DFT results

## LaTeCl (Pmmn)
r2SCAN+D3(BJ) results
volume: 37.3 Å³ per atom

## CGe8Si (Imm2), -1.2% biaxial strain in the (001) plane
DFT-PBEsol results
volume: 19.8 Å³ per atom

## TaTiZn4 (Pmmm)
r2SCAN+D3(BJ) results
volume: 14.7 Å³ per atom

## scandium arsenate (Pbcn)
HISS results
volume: 10.6 Å³ per atom

## Ag2Cu (P63/mmc)
TPSS results
volume: 15.4 Å³ per atom

## CuLiTe (F-43m)
SG4 results
volume: 19.3 Å³ per atom

## ordered Si0.5Ge0.5 (Fmmm)
GFN1-xTB (tight binding) results
volume: 24.2 Å³ per atom

## ordered BaSr3.5Ca0.5Mg (I4mm)
DFT-r2SCAN results
volume: 50.6 Å³ per atom